Computed values

V₆RuMo [P4/mmm] | rMS-RPBEl | average DOS within approximately ±0.2 eV of the Fermi level 0.976 states/eV per atom
Y3Hg2Ga [P4/mmm] | HSE06 | average DOS within approximately ±0.2 eV of the Fermi level 0.533 states/eV per atom